Sn2BO3Cl (P321) | r2SCAN (remark: doubtful) | mean electron mass 1.13 m_e